Computed values

rev-vdW-DF2 predicts that dolomite-type SrMgC<sub>2</sub>O<sub>6</sub> has a theoretical widest band gap in the vicinity of the Fermi level of 4.929 eV and a theoretical energy gap between occupied and unoccupied states of 4.929 eV. HSE06@PBE predicts that monoclinic ordered Ge<sub>1.5</sub>SnSi<sub>0.5</sub>N<sub>4</sub> (Pm, no. 6) has a theoretical widest band gap in the vicinity of the Fermi level of 2.791 eV and a theoretical energy gap between occupied and unoccupied states of 2.791 eV. r2SCAN+D3(BJ) gives As<sub>S</sub> (site 1 of 4) in trigonal Pt1 S4 Sn1 (P-3m1, no. 164) (1 in every 24 substituted) a theoretical widest band gap in the vicinity of the Fermi level of 0.710 eV and a theoretical energy gap between occupied and unoccupied states of 0.000 eV. HSE predicts that neutral C<sub>i</sub> in orthorhombic B2 C2 Mg1 (Pnnm, no. 58) (60-atom supercell) has a theoretical widest band gap in the vicinity of the Fermi level of 0.795 eV, a theoretical energy gap between occupied and unoccupied states of 0.544 eV, a net spin magnetic moment per cell of 2 Bohr magnetons and a largest local magnetic moment (spin contribution) of 0.241 Bohr magnetons.